First-principles data

a shorted capacitor of wurtzite Al0.67Sc0.33N (0001) between Ti-ended TiN(111) electrodes, 8 cation planes thick, ordered alloy with zigzag chains of the rarer cation, rock-salt TiN strained to fit the film, abrupt single-domain model, with Mo in place of the metal of the electrode's first plane at its top interface, polarized toward the top interface | TASK on r2SCAN+rVV10 geometries (remark: the same calculation in HSE06 missed its lab check; the electrode is strained by up to 5.6%) | electron SBH at the interface on the tail side of the polarization vector: 0.92 eV | electron barrier height for polarization directed toward the interface: 2.08 eV | Φ_p (P pointing away from the interface): 3.09 eV | hole barrier Φ_h at the interface with positive bound polarization charge: 1.94 eV
the aqueous equilibrium [WO3(C6H4O2)(H2O)]²⁻ + C6H6O2 ⇌ [WO2(C6H4O2)2]²⁻ + 2 H2O, ligand, in any protonation state: catecholate | PBE0-D3(BJ)/SMD//B3LYP-D4 with no outer waters (remark: not checked against measurements, and ωB97M-V/SMD's mean absolute error on binding constants is 9.3 log units) | log_10 K (25 °C): 7.8